Calculated properties

Within hybrid DFT (HSE06), honeycomb Na2IrO3 (remark: the highest polar mode's) is found to have a TO phonon at Γ of 582 cm⁻¹.